Within ωB97X-D3(BJ), the bimolecular gas-phase exchange ScH2Cl + SiH4 → ScH3 + SiH3Cl is found to have a r(Sc–H) for the bond formed in the first product of 1.82 Å, a Mayer's bond order for the new scandium-hydrogen bond in the first-listed product of 0.96, a charge on Sc in the first product from Hirshfeld population analysis of 0.73 e, a length of the new silicon–chlorine bond in the second reaction product of 2.05 Å, a Mayer bond order of the new Si-Cl bond in the second product of 1.13 and a Si Hirshfeld charge (product 2) of 0.34 e.
Within ωB97X-D3(BJ), the gas-phase ligand exchange ScBr3 + SiH(CH3)3 → ScHBr2 + SiBr(CH3)3 is found to have a r(Sc–H) for the bond formed in the first product of 1.78 Å, a Mayer's bond order for the new scandium-hydrogen bond in the first-listed product of 0.97, a charge on Sc in the first product from Hirshfeld population analysis of 0.65 e, a length of the new silicon–bromine bond in the second reaction product of 2.24 Å, a Mayer bond order of the new Si-Br bond in the second product of 1.06 and a Si Hirshfeld charge (product 2) of 0.37 e.